DFT results

Q: What does r2SCAN+rVV10 give for GaSiSe (space group R-3m) (temperature: 300)?
A: The largest principal value of the lattice thermal conductivity tensor at 300 K from r²SCAN with van der Waals interactions is 34.7 W m-1 K-1, the isotropic average of the lattice thermal conductivity tensor at 300 K without isotopic disorder (phonon Boltzmann equation, r2SCAN meta-GGA) is 26.20 W m-1 K-1, the τ<sub>4ph</sub>⁻¹/τ<sub>tot</sub>⁻¹ for heat-carrying modes (r2SCAN-BTE, T = 300 K) is 10.5 %, the phonon MFP at 50% of cumulative κ<sub>L</sub> at 300 K from the Boltzmann transport equation with r2SCAN is 169.4 nm, the BTE-calculated LTC along the a axis at 300 K using r2SCAN is 34.74 W m-1 K-1 and the κ<sub>ph</sub>(300 K) parallel to b from the Peierls–Boltzmann equation at the r²SCAN level is 34.74 W m-1 K-1.